Relaxed structures from a DFT study of the aqueous equilibrium [TiO(OH)4]²⁻ + C4H6O5 ⇌ [Ti(C4H3O5)(OH)3]²⁻ + 2 H2O; ligand, in any protonation state: L-malate

They can include metastable forms and fragments. Learned potentials proposed many of the starting structures.

A dissolved species (4 C, 6 H, 8 O and 1 Ti atoms, charge -2, singlet), relaxed in B3LYP-D4 in a continuum of water:
19
pbc="F F F"
Ti 0.434 -0.412 -1.396
O -1.136 0.342 -0.602
C -0.965 1.022 0.61
C -0.976 0.038 1.789
C 0.029 -1.108 1.682
O 0.648 -1.291 0.576
O 0.202 -1.837 2.682
C 0.376 1.775 0.551
O 1.17 1.332 -0.354
O 0.636 2.7 1.34
H -1.769 1.763 0.765
H -0.806 0.563 2.741
H -1.978 -0.418 1.857
O 0.175 0.426 -3.06
O 2.285 -0.735 -1.635
O -0.238 -2.095 -1.921
H -0.678 0.86 -3.214
H 2.924 -0.163 -1.187
H -0.332 -2.762 -1.224

A dissolved species (4 C, 8 H, 9 O and 1 Ti atoms, charge -2, singlet), relaxed in B3LYP-D4 in a continuum of water:
22
pbc="F F F"
Ti 1.733 0.279 -0.057
O 0.049 0.998 -0.556
C -1.048 1.05 0.313
C -2.371 0.7 -0.365
C -2.558 -0.733 -0.873
O -1.734 -1.633 -0.522
O -3.565 -0.948 -1.596
C -0.728 0.202 1.552
O -1.571 -0.003 2.44
O 0.492 -0.207 1.595
H -1.158 2.084 0.703
H -2.533 1.391 -1.207
H -3.195 0.893 0.343
O 2.573 0.329 -1.739
O 2.973 -0.826 0.868
O 2.393 1.912 0.592
O 0.863 -1.661 -0.842
H 2.379 -0.39 -2.359
H 2.707 -1.233 1.705
H 3.238 1.878 1.064
H 1.191 -2.434 -0.359
H -0.131 -1.648 -0.701

A dissolved species (4 C, 6 H, 8 O and 1 Ti atoms, charge -2, singlet), relaxed in B3LYP-D4 in a continuum of water:
19
pbc="F F F"
Ti 0.153 -1.665 0.696
O 1.144 0.275 -0.633
C 0.384 1.411 -0.21
C -0.89 1.475 -1.048
C -1.848 0.287 -0.942
O -1.498 -0.75 -0.281
O -2.948 0.381 -1.524
C 0.051 1.329 1.293
O 0.016 0.161 1.809
O -0.19 2.382 1.908
H 0.963 2.331 -0.378
H -1.451 2.385 -0.79
H -0.61 1.574 -2.11
O 0.36 -2.751 -0.879
O -0.671 -2.683 1.733
O 1.986 -1.764 1.284
H 2.049 0.349 -0.293
H 0.819 -2.324 -1.619
H 2.18 -2.403 1.984

A dissolved species (4 C, 6 H, 8 O and 1 Ti atoms, charge -2, singlet), relaxed in B3LYP-D4 in a continuum of water:
19
pbc="F F F"
Ti -0.081 -0.545 -1.36
O 1.153 0.611 -0.48
C 1.213 0.533 0.917
C 0.125 1.41 1.553
C -1.297 1.133 1.064
O -1.471 0.346 0.069
O -2.242 1.698 1.655
C 1.024 -0.941 1.32
O 0.509 -1.662 0.392
O 1.33 -1.347 2.454
H 2.197 0.868 1.289
H 0.344 2.466 1.322
H 0.14 1.319 2.65
O -0.836 0.645 -2.614
O 1.221 -1.25 -2.52
O -1.341 -1.957 -1.512
H -1.531 1.235 -2.287
H 0.942 -1.961 -3.117
H -1.4 -2.603 -0.795

A dissolved species (4 C, 6 H, 8 O and 1 Ti atoms, charge -2, singlet), relaxed in B3LYP-D4 in a continuum of water:
19
pbc="F F F"
Ti -1.05 -0.455 0.803
O 0.173 1.002 0.868
C 0.793 1.372 -0.333
C 2.023 0.491 -0.595
C 1.757 -1.014 -0.567
O 0.622 -1.437 -0.152
O 2.669 -1.781 -0.942
C -0.236 1.222 -1.469
O -0.057 1.762 -2.575
O -1.238 0.485 -1.16
H 1.117 2.427 -0.299
H 2.776 0.698 0.183
H 2.489 0.746 -1.559
O -2.14 -1.772 -0.021
O -2.44 0.544 1.589
O -0.551 -1.417 2.35
H -2.327 -1.689 -0.966
H -3.295 0.1 1.696
H -1.085 -1.283 3.147

A dissolved species (4 C, 8 H, 9 O and 1 Ti atoms, charge -2, singlet), relaxed in B3LYP-D4 in a continuum of water:
22
pbc="F F F"
Ti -0.859 -1.506 -0.251
O -0.462 -0.121 0.987
C -0.556 1.238 0.662
C 0.585 2.073 1.238
C 2.001 1.793 0.723
O 2.95 2.304 1.372
O 2.154 1.11 -0.337
C -0.725 1.361 -0.859
O -0.745 2.461 -1.43
O -0.899 0.229 -1.449
H -1.496 1.654 1.083
H 0.587 1.968 2.334
H 0.382 3.138 1.037
O -2.673 -1.557 0.247
O -0.272 -2.972 0.759
O -1.126 -2.373 -1.923
O 1.327 -1.311 -0.892
H -3.24 -2.112 -0.31
H 0.651 -3.244 0.86
H -1.181 -1.834 -2.725
H 1.959 -1.912 -0.469
H 1.639 -0.387 -0.658

A dissolved species (4 C, 6 H, 8 O and 1 Ti atoms, charge -2, singlet), relaxed in B3LYP-D4 in a continuum of water:
19
pbc="F F F"
Ti 1.163 0.771 -0.272
O 0.24 0.349 1.326
C -0.561 -0.802 1.335
C -1.948 -0.494 0.758
C -1.937 0.121 -0.641
O -0.828 0.531 -1.133
O -3.024 0.214 -1.253
C 0.146 -1.884 0.495
O -0.182 -3.081 0.588
O 1.042 -1.421 -0.291
H -0.682 -1.184 2.364
H -2.574 -1.399 0.738
H -2.455 0.226 1.422
O 0.862 2.629 -0.105
O 2.928 0.703 0.373
O 1.674 0.632 -2.09
H 1.428 3.219 -0.624
H 3.655 0.621 -0.262
H 1.055 0.249 -2.728

A dissolved species (4 C, 6 H, 8 O and 1 Ti atoms, charge -2, singlet), relaxed in B3LYP-D4 in a continuum of water:
19
pbc="F F F"
Ti 1.327 0.064 -0.179
O -0.091 -1.021 -0.849
C -1.379 -0.469 -0.834
C -2.03 -0.658 0.544
C -1.208 -0.139 1.724
O 0.008 0.214 1.528
O -1.753 -0.092 2.847
C -1.259 1.029 -1.176
O -0.075 1.496 -1.026
O -2.25 1.689 -1.533
H -2.021 -0.946 -1.594
H -3.024 -0.186 0.576
H -2.188 -1.736 0.714
O 2.12 1.694 0.447
O 2.289 -1.175 0.863
O 2.351 -0.112 -1.745
H 2.899 1.529 1
H 3.093 -1.551 0.476
H 3.191 0.37 -1.783

A dissolved species with 12 outer waters (4 C, 30 H, 20 O and 1 Ti atoms, charge -2, singlet), relaxed in B3LYP-D4 in a continuum of water:
55
pbc="F F F"
Ti 0.296 0.106 -1.006
O -1.174 1.006 -0.108
C -0.939 1.44 1.206
C -1.173 0.298 2.208
C -0.425 -0.985 1.879
O 0.228 -1.078 0.796
O -0.485 -1.939 2.702
C 0.506 1.947 1.285
O 1.262 1.501 0.357
O 0.879 2.71 2.2
H -1.611 2.275 1.467
H -0.908 0.609 3.231
H -2.247 0.053 2.225
O 0.378 1.288 -2.449
O 2.067 -0.567 -1.19
O -0.643 -1.247 -1.851
H -0.448 1.694 -2.808
H 2.788 -0.114 -0.73
H -0.821 -2.142 -1.465
O -2.952 -0.34 -3.039
H -2.104 -0.725 -2.705
H -3.415 -0.099 -2.204
O 2.399 -3.242 -0.645
H 1.789 -3.472 0.087
H 2.263 -2.275 -0.811
O -0.861 3.566 4.152
H -0.631 4.495 4.296
H -0.25 3.265 3.438
O 0.488 -4.062 1.316
H 0.511 -4.867 1.854
H 0.165 -3.336 1.912
O -1.055 -3.829 -1.012
H -0.409 -4.176 -1.668
H -0.594 -3.955 -0.152
O 1.086 -4.48 -2.692
H 1.649 -4.059 -1.989
H 1.372 -5.405 -2.724
O -2.017 2.185 -3.504
H -2.412 1.277 -3.435
H -1.944 2.358 -4.454
O -1.844 -1.672 5.063
H -1.355 -1.772 4.208
H -1.841 -2.558 5.453
O 2.604 2.667 -3.101
H 2.317 3.553 -3.369
H 1.763 2.178 -2.888
O -3.77 0.434 -0.495
H -2.813 0.657 -0.331
H -4.232 1.285 -0.466
O 3.66 2.54 -0.516
H 3.386 2.67 -1.453
H 2.86 2.131 -0.115
O 3.011 4.428 1.5
H 3.364 3.935 0.73
H 2.281 3.848 1.808

A dissolved species with 12 outer waters (4 C, 30 H, 20 O and 1 Ti atoms, charge -2, singlet), relaxed in B3LYP-D4 in a continuum of water:
55
pbc="F F F"
Ti 0.219 -0.459 0.403
O -0.951 0.722 1.424
C -0.31 1.603 2.307
C -0.059 0.905 3.654
C 0.501 -0.504 3.498
O 0.989 -0.845 2.367
O 0.462 -1.286 4.475
C 1.005 2.043 1.643
O 1.351 1.336 0.646
O 1.675 3.011 2.074
H -0.92 2.505 2.484
H 0.64 1.485 4.279
H -1.003 0.837 4.214
O -0.475 0.04 -1.272
O 1.885 -1.084 -0.257
O -0.748 -2.047 0.578
H -1.308 0.561 -1.384
H 1.814 -1.917 -0.777
H -0.68 -2.57 1.411
O -0.509 -3.502 2.979
H -1.365 -3.735 3.368
H -0.132 -2.828 3.589
O 3.641 0.704 -1.35
H 3.054 0.046 -0.894
H 3.753 1.437 -0.707
O -3.247 -1.905 -3.001
H -3.613 -2.694 -3.427
H -2.272 -1.958 -3.156
O -0.504 -1.904 -3.126
H -0.485 -1.193 -2.429
H -0.042 -1.487 -3.891
O -2.809 1.45 -1.643
H -3.313 0.958 -2.309
H -3.207 1.182 -0.775
O -3.574 0.532 0.811
H -2.642 0.641 1.132
H -3.599 -0.403 0.493
O 1.391 1.248 -2.931
H 0.718 0.864 -2.319
H 2.242 1.13 -2.447
O 1.468 -3.364 -1.866
H 0.758 -2.914 -2.388
H 2.187 -3.51 -2.499
O 1.041 -0.52 -4.973
H 0.575 -0.053 -5.682
H 1.224 0.173 -4.283
O -3.364 -2.053 -0.194
H -3.359 -2.008 -1.177
H -2.407 -2.097 0.059
O 4.04 2.865 0.52
H 4.172 3.719 0.083
H 3.219 2.978 1.054
O 0.797 4.492 4.212
H 1.096 3.961 3.434
H 0.98 5.411 3.967

A dissolved species with 12 outer waters (4 C, 32 H, 21 O and 1 Ti atoms, charge -2, singlet), relaxed in B3LYP-D4 in a continuum of water:
58
pbc="F F F"
Ti 1.49 0.56 0.01
O -0.051 1.541 -0.567
C -1.201 1.693 0.223
C -2.517 1.621 -0.554
C -2.98 0.241 -1.007
O -2.149 -0.711 -1.075
O -4.202 0.108 -1.301
C -1.131 0.688 1.377
O -2.105 0.476 2.117
O 0.022 0.129 1.506
H -1.178 2.689 0.707
H -2.435 2.259 -1.449
H -3.318 2.06 0.056
O 2.508 0.756 -1.55
O 2.472 -0.853 0.846
O 2.271 1.957 0.942
O 0.438 -1.133 -1.042
H 2.284 0.256 -2.361
H 2.014 -1.518 1.383
H 3.243 1.973 1.132
H 0.467 -2.01 -0.577
H -0.532 -0.896 -1.076
O 0.431 -2.217 2.771
H 0.271 -1.29 2.46
H 0.963 -2.15 3.577
O -5.193 -2.455 -0.852
H -4.87 -1.549 -1.07
H -4.406 -2.872 -0.446
O 5.008 1.988 1.202
H 5.118 1.029 1.408
H 5.084 2.034 0.22
O 1.3 -0.788 -3.585
H 1.625 -1.542 -4.098
H 0.944 -1.153 -2.739
O -0.329 1.588 -3.329
H 0.191 0.811 -3.607
H -0.246 1.586 -2.347
O 4.993 -0.729 1.712
H 4.061 -0.818 1.364
H 5.543 -1.239 1.098
O -5.994 2.138 -1.062
H -6.808 1.778 -1.442
H -5.33 1.406 -1.15
O -2.407 -2.204 2.812
H -1.464 -2.425 2.954
H -2.371 -1.236 2.638
O 4.874 2.044 -1.572
H 5.515 1.471 -2.018
H 4.011 1.55 -1.616
O -2.559 -3.105 0.185
H -2.588 -2.82 1.131
H -2.435 -2.261 -0.311
O 0.221 -3.51 0.28
H -0.763 -3.505 0.219
H 0.399 -3.211 1.196
O 0.875 3.997 2.06
H 1.403 3.26 1.658
H 1.522 4.516 2.559

A dissolved species with 12 outer waters (4 C, 32 H, 21 O and 1 Ti atoms, charge -2, singlet), relaxed in B3LYP-D4 in a continuum of water:
58
pbc="F F F"
Ti 1.721 0.693 -0.491
O -0.032 1.414 -0.804
C -1.029 1.461 0.18
C -2.425 1.049 -0.319
C -2.705 -0.448 -0.34
O -1.778 -1.24 -0.687
O -3.858 -0.847 -0.015
C -0.548 0.628 1.373
O -1.298 0.361 2.336
O 0.663 0.243 1.291
H -1.122 2.5 0.556
H -2.539 1.431 -1.347
H -3.194 1.54 0.29
O 2.369 0.874 -2.247
O 3.029 -0.438 0.288
O 2.465 2.286 0.162
O 0.776 -1.194 -1.207
H 2.084 0.246 -2.943
H 2.778 -1.053 1.007
H 3.336 2.188 0.599
H 1.049 -2.046 -0.772
H -0.21 -1.128 -1.051
O 2.221 -2.309 2.309
H 1.306 -2.239 2.692
H 2.753 -2.78 2.967
O -1.419 -3.443 0.852
H -2.351 -3.733 0.957
H -1.523 -2.65 0.267
O -4.232 -3.435 0.824
H -4.115 -2.521 0.456
H -4.646 -3.94 0.109
O 3.753 2.861 -3.413
H 3.282 2.093 -2.988
H 4.693 2.71 -3.234
O -0.387 -2.202 3.116
H -0.786 -2.692 2.356
H -0.691 -1.277 2.978
O -6.002 0.747 0.505
H -5.201 0.202 0.303
H -6.65 0.489 -0.167
O -3.659 1.599 3.006
H -3.483 1.903 3.908
H -2.817 1.171 2.722
O -0.071 3.678 -2.362
H 0.8 4.059 -2.116
H -0.096 2.837 -1.846
O 2.512 4.476 -1.493
H 3.021 4.06 -2.224
H 2.483 3.752 -0.82
O 1.248 -1.166 -3.902
H 1.007 -1.355 -2.964
H 1.884 -1.857 -4.141
O 4.938 1.248 1.217
H 4.326 0.519 0.93
H 4.942 1.204 2.184
O 1.31 -3.557 0.02
H 1.728 -3.217 0.845
H 0.39 -3.753 0.286
